- F4GaTl (P4/mmm): HSE06+BSE EB of the lowest-lying direct exciton 0.974 eV, first bright exciton energy EX 4.954 eV, 589 nm refractive index with excitonic contributions included 1.831
- BaCF (C2/m): HSE06+BSE EB of the lowest-lying direct exciton 1.282 eV, first bright exciton energy EX 4.085 eV, 589 nm refractive index with excitonic contributions included 1.778
- nitrogen (P6_3/mmc), uniaxial [11-20] strain of +3%: HSE06+BSE EB of the lowest-lying direct exciton 6.205 eV, first bright exciton energy EX 7.439 eV, 589 nm refractive index with excitonic contributions included 1.390; vs experimental value: unstrained N2 (solid): refractive index 1.22 (4 K)
- Cl6Rb3Sc (R-3): HSE06+BSE EB of the lowest-lying direct exciton 2.329 eV, first bright exciton energy EX 3.963 eV, 589 nm refractive index with excitonic contributions included 1.742